DFT results

We ran one-shot HSE06 on r2SCAN+rVV10 orbitals and geometries on a free-standing (010) film of 6 cation layers cut from antipolar orthorhombic (Pbca) Hf0.5Zr0.5O2 (indexed on a 10.0 × 5.2 × 5.1 Å cell, Hf and Zr in alternate planes, at +3% biaxial strain, bare) (remark: not checked against measurements; it may have no barrier to the lower form; only metastable; the k-mesh can miss a band edge) and found that its EA (bulk band edge, higher-vacuum-level surface) is 3.65 eV.